crystal & system & theory & remark & shortest lattice constant [Å] & middle lattice constant [Å] & longest lattice constant [Å] & volume per formula unit [Å³] & largest displacement from an ideal site [Å] \\
\hline
4H hexagonal YScO3 & stress-free, space group P31c & r²SCAN+rVV10 & not checked against measurements; the 4H hexagonal cell is probably only metastable; the 4H hexagonal cell's phonons weren't tested & 5.523 & 5.523 & 9.990 & 65.98 & 1.16 \\
anatase TiO2 with 2 Bi for Ti and 1 O vacancy in 12 formula units & lowest arrangement found, stress-free, space group P1 & r²SCAN+rVV10 & not checked against measurements; the anatase cell is partly reconstructed & 3.540 & 3.656 & 11.280 & 36.36 & 1.09 \\
defect-pyrochlore BaCeO3 & stress-free, space group Fd-3m & r²SCAN+rVV10 & not checked against measurements; the defect-pyrochlore cell's phonons weren't tested & 11.373 & 11.373 & 11.373 & 91.94 & 0.29 \\
Lu-doped, O-deficient anatase TiO2 (2 Lu_Ti + 1 V_O in 12 f.u.) & stress-free P1 structure, lowest-energy arrangement identified & r²SCAN+rVV10 & not checked against measurements & 3.783 & 3.857 & 9.937 & 36.25 & 0.57 \\
ilmenite-structured CaTiO3 & unstressed R-3 structure & r²SCAN+rVV10 & not checked against measurements; the ilmenite-type cell's phonons weren't tested & 5.272 & 5.272 & 14.932 & 59.91 & 0.08 \\
defect pyrochlore BaSnO3 & stress-free, space group Fd-3m & r²SCAN+rVV10 & not checked against measurements; the defect-pyrochlore cell's phonons weren't tested & 10.799 & 10.799 & 10.799 & 78.71 & 0.13 \\
TiO2 (brookite, 16 f.u.) with Ca-for-Ti substitution (×1) and O vacancy (×1) & stress-free P1 structure, lowest-energy arrangement identified & r²SCAN+rVV10 & not checked against measurements; the brookite cell's phonons weren't tested & 5.183 & 5.485 & 9.280 & 32.97 & 0.68 \\
α-PbO2-type TiO2 with 1 Ca for Ti and 2 Ta for Ti in 16 formula units & lowest arrangement found, stress-free, space group C2 & r²SCAN+rVV10 & not checked against measurements; the α-PbO2-type cell's phonons weren't tested & 4.601 & 4.955 & 5.545 & 31.60 & 0.34 \\
α-PbO2-type TiO2 with 2 B for Ti and 1 O vacancy in 12 formula units & lowest arrangement found, stress-free, space group P1 & r²SCAN+rVV10 & not checked against measurements; the α-PbO2-type cell's phonons weren't tested & 4.626 & 4.820 & 5.446 & 30.36 & 1.18 \\
α-PbO2-type TiO2 with 1 S for O in 8 formula units & stress-free, space group P1 & r²SCAN+rVV10 & not checked against measurements; functionals give different forms of the α-PbO2-type cell; the α-PbO2-type cell's phonons weren't tested & 4.680 & 4.920 & 5.605 & 32.17 & 0.35 \\
anatase cell of 8 TiO2 units in which indium replaces 2 of the titanium atoms and chlorine replaces 2 of the oxygen atoms & lowest in energy of the arrangements tried, relaxed to σij = 0, Cm space group & r²SCAN+rVV10 & not checked against measurements; the anatase cell is probably only metastable & 3.719 & 4.792 & 9.369 & 41.71 & 0.62 \\
α-PbO2-type TiO2 with 1 Al for Ti and 1 Cl for O in 16 formula units & lowest arrangement found, stress-free, space group P1 & r²SCAN+rVV10 & not checked against measurements; the α-PbO2-type cell's phonons weren't tested & 4.563 & 4.900 & 5.526 & 30.87 & 0.38 \\
hexagonal KTaO3 with 4H stacking & fully relaxed, space group P21 & r²SCAN+rVV10 & not checked against measurements; the 4H hexagonal cell's phonons weren't tested & 5.818 & 5.856 & 9.640 & 71.08 & 0.24 \\
α-PbO2-like TiO2 with Sn occupying 3 of the Ti sites in 8 formula units & single quasirandom supercell with P1 symmetry at zero stress & r²SCAN+rVV10 & not checked against measurements; the α-PbO2-type cell's phonons weren't tested & 4.623 & 4.997 & 5.611 & 32.40 & 0.13 \\